Simulation summary

crystal  system  theory  remark  isotropic ¹⁷⁷Hf hyperfine coupling a [MHz]  axial ¹⁷⁷Hf hyperfine coupling b (A∥ = a + 2b) [MHz]
monoclinic hafnium oxide  O_i–O_i complex, charge -1, spin 1/2, about C1 symmetry, nucleus: Hf with 8 O at 2.06 to 2.31 Å, 2.09 Å from the atom with the most spin  r2SCAN on HSE06 geometries  this charge is never the stable one; the isotropic part lacks core polarization  -26.3  -0.61